Computed values

NiRu [P4/mmm, no. 123] by AM05 → formation energy 0.2 eV per atom